Computed values

compound; case; theory; remark; adsorption energy before reaction (negative if bound) [eV]; reaction energy (from the separated reactants to the product) [eV]; reaction energy (from the separated reactants to the product, at the best site found) [eV]
unpassivated monoclinic WO3(001) surface; reaction NH3 → NH2* + H* (dissociative adsorption), slab model with a 1.08 nm² lateral cell; RPBE//r2SCAN+rVV10; not checked against measurements; -0.70; 1.48; 1.23